First-principles data

Compound  Case  Method  Result
first transition state for cleavage of the Si-N bond in the silicon nitride cluster model Si(NH$_2$)$_2$(OH)-NHSiH$_3$ by aqueous OH⁻  4 further explicit waters, etchant at 1 mol/L, associative path; at this point: Si-O forms  ωB97M-V/SMD//B3LYP-D4  Wiberg bond index (WBI) for the Si-N bond to the departing group 0.75; IAO atomic charge at the Si centre 1.80 e; partial charge on the leaving nitrogen from intrinsic atomic orbital analysis -1.20 e; Si-O WBO (bond being formed) 0.09
second transition state in the aqueous cleavage of the Si-N bond of SiF2-NH in the ring SiF2NH(SiH2NH)3 (a cluster model of silicon nitride) by HF2⁻  3 further explicit waters, etchant at 1 mol/L, associative path; at this point: 2 H transfers  ωB97M-V/SMD//B3LYP-D4  Wiberg bond index (WBI) for the Si-N bond to the departing group 0.78; IAO atomic charge at the Si centre 1.92 e; partial charge on the leaving nitrogen from intrinsic atomic orbital analysis -1.19 e
third intermediate in the aqueous cleavage of the Si-N bond of SiF2-NH in the ring SiF2NH(SiH2NH)3 (a cluster model of silicon nitride) by F⁻  3 further explicit waters, etchant at 1 mol/L, associative path; at this point: adduct  ωB97M-V/SMD//B3LYP-D4  Wiberg bond index (WBI) for the Si-N bond to the departing group 0.54; IAO atomic charge at the Si centre 1.88 e; partial charge on the leaving nitrogen from intrinsic atomic orbital analysis -0.99 e; WBI of the newly formed Si–O bond 0.74
fourth transition state in the aqueous cleavage of the Si-N bond of SiF2-NH in the ring SiF2NH(SiH2NH)3 (a cluster model of silicon nitride) by HF2⁻  3 further explicit waters, etchant at 1 mol/L, associative path; at this point: Si-N breaks and H transfer  ωB97M-V/SMD//B3LYP-D4  Wiberg bond index (WBI) for the Si-N bond to the departing group 0.12; IAO atomic charge at the Si centre 1.93 e; partial charge on the leaving nitrogen from intrinsic atomic orbital analysis -0.99 e
first intermediate in the aqueous cleavage of the Si-N bond of Si(OH)3-NHSi(OH)3 (a cluster model of silicon nitride) by OH⁻ with N(CH3)4⁺  3 further explicit waters, etchant at 1 mol/L, its parts already together, associative path; at this point: adduct  ωB97M-V/SMD//B3LYP-D4  Wiberg bond index (WBI) for the Si-N bond to the departing group 0.71; IAO atomic charge at the Si centre 1.81 e; partial charge on the leaving nitrogen from intrinsic atomic orbital analysis -1.21 e
transition state of the second step of aqueous silicon–nitrogen bond cleavage by HF$_2$⁻ in the silicon nitride model compound Si(NH$_2$)$_2$F–NHSiH$_3$  6 further explicit waters, etchant at 1 mol/L, associative path; at this point: Si-O forms  ωB97M-V/SMD//B3LYP-D4  Wiberg bond index (WBI) for the Si-N bond to the departing group 0.69; IAO atomic charge at the Si centre 1.84 e; partial charge on the leaving nitrogen from intrinsic atomic orbital analysis -1.21 e; Si-O WBO (bond being formed) 0.19
second Si–N cleavage intermediate of Si(NH$_2$)$_2$(OH)-N(SiH$_3$)$_2$ (SiN_x cluster model) in water with H$_2$F$_3$⁻ as the attacking species  3 further explicit waters, etchant at 1 mol/L, associative path; at this point: adduct  ωB97M-V/SMD//B3LYP-D4  Wiberg bond index (WBI) for the Si-N bond to the departing group 0.69; IAO atomic charge at the Si centre 1.83 e; partial charge on the leaving nitrogen from intrinsic atomic orbital analysis -1.34 e; WBI of the newly formed Si–F bond 0.58
second activated complex formed as water breaks the Si–N bond of Si(CH$_3$)$_2$(NH$_2$)-NHSiH$_3$ (a cluster mimicking SiCN) with the help of NH$_3$ in an aqueous medium  3 further explicit waters, etchant at 1 mol/L, associative path; at this point: Si-N breaks and 2 H transfers  ωB97M-V/SMD//B3LYP-D4  Wiberg bond index (WBI) for the Si-N bond to the departing group 0.48; IAO atomic charge at the Si centre 1.59 e; partial charge on the leaving nitrogen from intrinsic atomic orbital analysis -1.04 e
third transition state in the aqueous cleavage of the Si-N bond of SiF2-NH in the ring SiF2NH(SiH2NH) (a cluster model of silicon nitride) by water  3 further explicit waters, in pure water, associative path; at this point: Si-N breaks  ωB97M-V/SMD//B3LYP-D4  Wiberg bond index (WBI) for the Si-N bond to the departing group 0.22; IAO atomic charge at the Si centre 1.95 e; partial charge on the leaving nitrogen from intrinsic atomic orbital analysis -0.99 e
second intermediate in the aqueous cleavage of the Si-N bond of SiF2-NH in the ring SiF2NH(SiH2NH)3 (a cluster model of silicon nitride) by acid hydrolysis with H3O⁺  3 further explicit waters, etchant at 1 mol/L, associative path; at this point: adduct  ωB97M-V/SMD//B3LYP-D4  Wiberg bond index (WBI) for the Si-N bond to the departing group 0.53; IAO atomic charge at the Si centre 1.90 e; partial charge on the leaving nitrogen from intrinsic atomic orbital analysis -0.96 e; WBI of the newly formed Si–O bond 0.76
the second intermediate in the aqueous cleavage of the Si-N bond of Si(NH2)3-NH2 (a cluster model of silicon nitride) by OH⁻  4 further explicit waters, etchant at 1 mol/L, associative path; at this point: adduct  ωB97M-V/SMD//B3LYP-D4  Wiberg bond index (WBI) for the Si-N bond to the departing group 0.39; IAO atomic charge at the Si centre 1.72 e; partial charge on the leaving nitrogen from intrinsic atomic orbital analysis -0.78 e; WBI of the newly formed Si–O bond 0.58